Computed values

strontium yttrium niobate (space group P2_1/c) by r²SCAN+D4 → low-frequency dielectric constant 29.9; vs observed: static permittivity 32 (ceramic, microwave frequency)